DFT results

The (001) surface of ScAl2Ge in I4/mmm was studied in r²SCAN, where its surface formation energy equals 1.28 J/m^2.
Within HSEsol, LiBa24Sb6I29 in Cm is found to have an E_form of -1.78 eV atom⁻¹.